an isolated slab with 6 metal-atom layers built from bulk P21/c HfO2 in the (-111) orientation (bare, doped with 2 In for Hf and 1 O vacancy per 44 Å² cell, dopants in the middle layers) was studied in one-shot HSE06 on r2SCAN+rVV10 orbitals and geometries (remark: not checked against measurements), where its solution energy (taking up bixbyite In2O3 and giving off monoclinic HfO2) equals 1.011 eV per In.